DFT results

We ran r2SCAN on tetragonal Y2Pd3ZnGa4 [P-4m2, no. 115] and found that its shortest Pd–Ga bond length is 2.45 angstrom, its shortest Zn–Ga bond length is 2.53 angstrom and its shortest Y–Pd bond length is 3.16 angstrom. When orthorhombic W3MnB4 [Pmm2, no. 25] is calculated with r2SCAN, the NN B–B separation is 1.84 angstrom, the shortest Mn–B bond length is 2.22 angstrom and the shortest W–B bond length is 2.29 angstrom. When monoclinic Li2RhCl6 [P21/c, no. 14] is calculated with r2SCAN, the shortest Rh–Cl bond length is 2.29 angstrom and the shortest Li–Cl bond length is 2.46 angstrom. We ran r2SCAN on La3NiAg [C2/m] and found that its NN Ni–Ni separation is 2.61 angstrom, its shortest La–Ni bond length is 2.76 angstrom, its NN Ag–Ag separation is 3.10 angstrom and its shortest La–Ag bond length is 3.13 angstrom. We ran r2SCAN on rhombohedral Ti8C5 [R-3m, no. 166] and found that its shortest Ti–C bond length is 2.10 angstrom. We ran r2SCAN on rhombohedral Sc2MgO [R3m, no. 160] and found that its shortest Sc–O bond length is 2.21 angstrom and its NN Mg–Mg separation is 3.22 angstrom. When monoclinic CeNiNpS4 [P21/m, no. 11] is calculated with r2SCAN, the shortest Ni–S bond length is 2.16 angstrom, the shortest Np–S bond length is 2.77 angstrom and the shortest Ce–S bond length is 2.80 angstrom. When rhombohedral Hf2InB [R-3m, no. 166] is calculated with r2SCAN, the shortest Hf–B bond length is 2.34 angstrom and the shortest Hf–In bond length is 3.18 angstrom. We ran r2SCAN+U on monoclinic CuMgMn3O8 [C2/m, no. 12] and found that its shortest Mn–O bond length is 1.88 angstrom, its shortest Cu–O bond length is 1.99 angstrom and its shortest Mg–O bond length is 2.00 angstrom. When tetragonal Y2MgNi4Ge3 [P-4m2, no. 115] is calculated with r2SCAN, the shortest Ni–Ge bond length is 2.30 angstrom, the shortest Mg–Ni bond length is 2.46 angstrom and the shortest Y–Ge bond length is 3.07 angstrom. When cubic VMnFe6 [Pm-3, no. 200] is calculated with r2SCAN, the NN Fe–Fe separation is 2.30 angstrom, the shortest Mn–Fe bond length is 2.57 angstrom and the shortest V–Fe bond length is 2.58 angstrom. When tetragonal TaMnPt14 [P4/mmm, no. 123] is calculated with r2SCAN, the NN Pt–Pt separation is 2.75 angstrom, the shortest Ta–Pt bond length is 2.75 angstrom and the shortest Mn–Pt bond length is 2.76 angstrom. We ran r2SCAN on trigonal PdAuSn2 [P-3m1, no. 164] and found that its shortest Pd–Sn bond length is 2.75 angstrom and its shortest Pd–Au bond length is 2.82 angstrom. When cubic Mn6Ni16As7 [Fm-3m, no. 225] is calculated with r2SCAN, the shortest Ni–As bond length is 2.30 angstrom and the shortest Mn–Ni bond length is 2.65 angstrom. We ran r2SCAN+rVV10 on BaCd2As2S6 [Cmce] and found that its shortest As–S bond length is 2.25 angstrom, its shortest Cd–S bond length is 2.57 angstrom and its shortest Ba–S bond length is 3.26 angstrom. When monoclinic K3Sr2MoO6 [C2/m, no. 12] is calculated with r2SCAN+U, the shortest Mo–O bond length is 1.94 angstrom, the shortest Sr–O bond length is 2.47 angstrom and the shortest K–O bond length is 2.66 angstrom. When tetragonal Ba5Ca4 [I4/mmm, no. 139] is calculated with r2SCAN, the NN Ca–Ca separation is 3.92 angstrom and the NN Ba–Ba separation is 4.10 angstrom. When Ti2RuIr [Fm-3m] is calculated with r2SCAN, the shortest Ti–Ir bond length is 2.67 angstrom and the shortest Ti–Ru bond length is 2.67 angstrom. When Pd4Pt3P2 [P-1] is calculated with r2SCAN, the shortest Pd–P bond length is 2.31 angstrom and the shortest Pt–P bond length is 2.35 angstrom. We ran r2SCAN on orthorhombic Sc3Hf2Zr3 [Immm, no. 71] and found that its shortest Hf–Zr bond length is 3.16 angstrom, its shortest Sc–Hf bond length is 3.18 angstrom and its shortest Sc–Zr bond length is 3.20 angstrom. We ran r2SCAN on tetragonal NbNi15Sn4 [P4/mmm, no. 123] and found that its shortest Nb–Ni bond length is 2.54 angstrom, its NN Ni–Ni separation is 2.54 angstrom and its shortest Ni–Sn bond length is 2.59 angstrom. We ran r2SCAN on tetragonal RhPd2 [I4/mmm, no. 139] and found that its shortest Rh–Pd bond length is 2.73 angstrom. We ran r2SCAN on tetragonal TiTaMoRu [P4mm, no. 99] and found that its shortest Ti–Mo bond length is 2.72 angstrom, its shortest Ti–Ru bond length is 2.72 angstrom and its shortest Ta–Ru bond length is 2.73 angstrom. When triclinic C24H36CoN2O8 [P1, no. 1] is calculated with r2SCAN+rVV10, the shortest H–O bond length is 0.97 angstrom, the shortest H–C bond length is 1.08 angstrom, the shortest C–O bond length is 1.25 angstrom, the NN C–C separation is 1.39 angstrom, the shortest N–C bond length is 1.47 angstrom and the shortest Co–O bond length is 2.01 angstrom.